PET-OMat-S (machine-learned potential) predicts that L12 Fe<sub>3</sub>Pd(111) surface in Pm-3m (thickness t = 8.6 Å) has a surface energy of 1.9 J/m2.
DFT-PBEsol predicts that the (110) surface of tetragonal SiS2 in I-42d (11.4 Å film) has a surface energy of 0.7 J/m2.
DFT-PBE predicts that Cu1 Sn4(110) surface in Ccce (thickness t = 8.3 Å) (remark: doubtful: it includes the strain energy of another functional's geometry) has a surface energy of 0.4 J/m2.
DFT-PBEsol predicts that AlB2-type TiB<sub>2</sub>(11-20) surface in P6/mmm (thickness t = 7.5 Å) has a surface energy of 4.4 J/m2.